First-principles data

mercuric sulfate (HgSO4) (F-43m, #216) by GGA-PBE → formation energy -0.83 eV/atom [lab value: HgSO4 (Pmn21): formation enthalpy -704.17 kJ/mol, or -1.2164 eV/atom (298 K)]
Au1 Cl1 Ga1 N1 (R3m, #160) by rSCAN (remark: doubtful: it includes the strain energy of another functional's geometry) → formation energy 0.01 eV/atom
Co3 Pd1 Si4 (R3, #146) by PET-OMat-S (machine-learned potential) → formation energy -0.50 eV/atom
Cl2 Ge1 P2 Zn2 (C2, #5) by PET-OMat-S+D3(BJ) (machine-learned potential) → formation energy -0.37 eV/atom
Nb2AsP (Cm) by LDA → formation energy -0.92 eV/atom
Hg3 Mn4 Pd1 (Im-3m, #229) by WC (remark: doubtful: it includes the strain energy of another functional's geometry) → formation energy 0.00 eV/atom
alpha-bismuth trifluoride by GGA-PBE → formation energy -2.17 eV/atom [lab value: formation enthalpy -910.4 kJ/mol (cubic, 298 K)]
CdVO3 (Cmcm), started as Cmcm by revTPSS (remark: doubtful: it includes the strain energy of another functional's geometry) → formation energy -1.79 eV/atom
La2CoAlO6 (P4/mmm) by RPBE (remark: doubtful: it includes the strain energy of another functional's geometry) → formation energy -2.50 eV/atom
vanadium nitride (VN) (F-43m, #216) by PET-OMat-S (machine-learned potential) → formation energy -0.89 eV/atom [lab value: VN (B1, Fm-3m): formation enthalpy -217.3 kJ/mol]
La2 O4 Pd1 (Cmce, #64) by GGA-PBE → formation energy -2.52 eV/atom
O6 Ru1 Sn1 Sr2 (I4/m, #87) by GGA-PBE (remark: doubtful: it includes the strain energy of another functional's geometry) → formation energy -1.93 eV/atom
Au7 Li1 O4 (C2/m, #12) by PBE+D4 (remark: doubtful: it includes the strain energy of another functional's geometry) → formation energy -0.08 eV/atom
ordered Ta0.5Nb1.5CN (C2/m, #12) by AM05 → formation energy -1.01 eV/atom
B1 H8 Li1 O7 (P-1, #2) by r2SCAN+D3(BJ) (remark: doubtful: it includes the strain energy of another functional's geometry) → formation energy -1.33 eV/atom
C2 Mo1 (P6222, #180) by LDA → formation energy 1.17 eV/atom
Mo1 Ni2 Rh1 (P3m1, #156) by SevenNet-0 (machine-learned potential) → formation energy 0.04 eV/atom
Mg4Zn4S5Se3 (R3m) by GGA-PBE (remark: doubtful: it includes the strain energy of another functional's geometry) → formation energy -1.03 eV/atom
ordered Sc2Se1.5Te1.5 (P2/m, #10) by PET-OMAD-S+D3(BJ) (machine-learned potential) → formation energy -1.42 eV/atom
S1 Se1 Zr1 (P2/m, #10) by r2SCAN+D3(BJ) → formation energy -1.73 eV/atom
As1 Cr3 P2 Ru3 (Amm2, #38) by GGA-PBE → formation energy -0.31 eV/atom
Cd6SSe5 (C2/m) by PET-OMat-S (machine-learned potential) → formation energy -0.48 eV/atom
F3 Hg1 Pb1 (R3c, #161) by GGA-PBEsol → formation energy -1.62 eV/atom
Pb3 S1 Se2 (I4/mmm, #139) by LDA (remark: doubtful: it includes the strain energy of another functional's geometry) → formation energy -0.54 eV/atom